First-principles data

Formula & Method & Remark & Result \\
\hline
AlP/SiGe$_{3}$ (ε = −0.5%, cation-first stacking, P–Zn pairs) & our DFT code (PBE) & positive if it keeps its carrier in the second material & valence band offset 0.809 eV; conduction band offset 0.365 eV \\
anion-first Al$_{4}$AsSb$_{3}$-on-In$_{2}$PAs heterojunction at a strain of −1% & our DFT code (r2SCAN) & positive if it keeps its carrier in the second material & valence band offset -0.373 eV; conduction band offset 0.760 eV \\
AlSb on AlGa3Sb4 at −1.6% strain, cation first & HSE06 with PBE spin-orbit shift and PBE potential alignment & positive if it keeps its carrier in the second material & valence band offset 0.300 eV; conduction band offset 0.232 eV \\
CdS on GaAs at +2.5% strain, anion first & HSE06 with PBE spin-orbit shift and PBE potential alignment & positive if it keeps its carrier in the second material & valence band offset 1.08 eV; conduction band offset 0.158 eV \\
CdS on GaInAs$_{2}$ (ε = +0%) with cation-first stacking & our DFT code (r2SCAN) & positive if it keeps its carrier in the second material & valence band offset 1.45 eV; conduction band offset -0.143 eV \\
Al$_{2}$Ga$_{2}$AsSb$_{3}$ on Ga$_{3}$InP$_{2}$As$_{2}$ (ε = +1%) with cation-first stacking & our DFT code (PBE) & positive if it keeps its carrier in the second material & valence band offset -0.661 eV; conduction band offset -0.0643 eV \\
GaInP$_{2}$ on In$_{2}$PAs (ε = +0.9%) with cation-first stacking & VASP (LAK) & positive if it keeps its carrier in the second material & valence band offset -0.0581 eV; conduction band offset 0.280 eV \\
InAs on GaInAs2 at +0% strain, cation first & VASP (LAK) & positive if it keeps its carrier in the second material & valence band offset -0.129 eV; conduction band offset -0.0476 eV \\
InP on GaInAs$_{2}$ (ε = +2%) with cation-first stacking & our DFT code (PBE) & positive if it keeps its carrier in the second material & valence band offset 0.374 eV; conduction band offset 0.463 eV \\
MgCd$_{3}$S$_{3}$Te on Ga$_{3}$InAs$_{4}$ (ε = −1.5%) with cation-first stacking & VASP (LAK) & positive if it keeps its carrier in the second material & valence band offset 1.43 eV; conduction band offset -0.761 eV \\
AlIn3As4 on AlGa3As2Sb2 at +0.25% strain, cation first & our DFT code (LDA) & positive if it keeps its carrier in the second material & valence band offset 0.388 eV; conduction band offset -0.240 eV \\
AlAs on Ga3InAs3Sb at −1.5% strain, anion first, with Zn–S pairs & VASP (LAK) & positive if it keeps its carrier in the second material & valence band offset 1.33 eV; conduction band offset 0.0310 eV \\
GaInAs2 on Ga3InAs4 at +0% strain, cation first & our DFT code (PBE) & positive if it keeps its carrier in the second material & valence band offset -0.0924 eV; conduction band offset -0.0790 eV \\
GaInPAs/Ge with a cation-terminated interface and Ga–Sn pairs at +1% strain & HSE06 with PBE spin-orbit shift and PBE potential alignment & positive if it keeps its carrier in the second material & valence band offset 1.23 eV; conduction band offset -0.496 eV \\
Ge/Ge interface containing As–Ga pairs (ε = +1%) & VASP (PBE) & positive if it keeps its carrier in the second material & valence band offset -0.407 eV; conduction band offset 0.407 eV \\
InP on InAs (ε = +0%) with cation-first stacking & our DFT code (r2SCAN) & positive if it keeps its carrier in the second material & valence band offset 0.115 eV; conduction band offset 0.560 eV \\
Al$_{2}$AsSb on Ge$_{3}$Sn (ε = −1.2%) with cation-first stacking & our DFT code (PBE) & positive if it keeps its carrier in the second material & valence band offset 0.989 eV; conduction band offset 0.473 eV \\
AlIn$_{3}$As$_{4}$ on AlGaSb$_{2}$ (ε = −0.5%) with cation-first stacking & HSE06 with PBE spin-orbit shift and PBE potential alignment & positive if it keeps its carrier in the second material & valence band offset 0.468 eV; conduction band offset -0.657 eV \\
In$_{4}$P$_{3}$As on InAs (ε = +0.1%) with cation-first stacking & VASP (LAK) & positive if it keeps its carrier in the second material & valence band offset 0.186 eV; conduction band offset 0.351 eV \\
anion-first AlGa$_{3}$P$_{4}$ on +0% strained Si & VASP (LAK) & positive if it keeps its carrier in the second material & valence band offset 0.115 eV; conduction band offset 0.969 eV \\
In$_{2}$PSb on GaSb (ε = +1.2%) with cation-first stacking & HSE06 with PBE spin-orbit shift and PBE potential alignment & positive if it keeps its carrier in the second material & valence band offset 0.290 eV; conduction band offset -0.503 eV \\
anion-first Al$_{3}$InAs$_{4}$-on-Al$_{3}$GaAs$_{2}$Sb$_{2}$ heterojunction at a strain of +1% & our DFT code (LDA) & positive if it keeps its carrier in the second material & valence band offset 0.384 eV; conduction band offset 0.189 eV \\
anion-first CdS-on-Ga$_{3}$InAs$_{4}$ heterojunction at a strain of +0.8% & HSE06 with PBE spin-orbit shift and PBE potential alignment & positive if it keeps its carrier in the second material & valence band offset 1.06 eV; conduction band offset 0.331 eV \\
InP on GaIn$_{3}$As$_{4}$ (ε = −1.2%) with cation-first stacking & VASP (PBE) & positive if it keeps its carrier in the second material & valence band offset 0.372 eV; conduction band offset 0.480 eV \\
anion-first AlSb-on-Ge$_{5}$Sn$_{3}$ heterojunction at a strain of +0.3% & our DFT code (PBE) & positive if it keeps its carrier in the second material & valence band offset 0.308 eV; conduction band offset 1.63 eV \\
MgCdSe$_{2}$/In$_{2}$PAs (ε = +0.5%, cation-first stacking, P–Zn pairs) & VASP (PBE) & positive if it keeps its carrier in the second material & valence band offset 1.09 eV; conduction band offset 0.292 eV \\
InAs on Ga$_{2}$AsSb (ε = +0.5%) with cation-first stacking & HSE06 with PBE spin-orbit shift and PBE potential alignment & positive if it keeps its carrier in the second material & valence band offset 0.289 eV; conduction band offset -0.383 eV \\
Ga$_{2}$In$_{2}$AsSb$_{3}$ on InAs (ε = −0.5%) with cation-first stacking & HSE06 with PBE spin-orbit shift and PBE potential alignment & positive if it keeps its carrier in the second material & valence band offset -0.554 eV; conduction band offset 0.377 eV \\
AlSb on Ga$_{2}$AsSb (ε = +0%) with cation-first stacking & VASP (LAK) & positive if it keeps its carrier in the second material & valence band offset -0.0316 eV; conduction band offset 0.579 eV \\
Si$_{3}$Ge/Si (Al–P pairs, ε_Si = −1%) & VASP (PBE) & positive if it keeps its carrier in the second material & valence band offset 0.463 eV; conduction band offset -0.692 eV \\
MgCdSe2 on In2PAs at +1.5% strain, cation first & our DFT code (PBE) & positive if it keeps its carrier in the second material & valence band offset 1.25 eV \\
In$_{4}$PAs$_{3}$ on AlGaSb$_{2}$ (ε = −1%) with cation-first stacking & our DFT code (LDA) & positive if it keeps its carrier in the second material & valence band offset 0.405 eV; conduction band offset -0.985 eV \\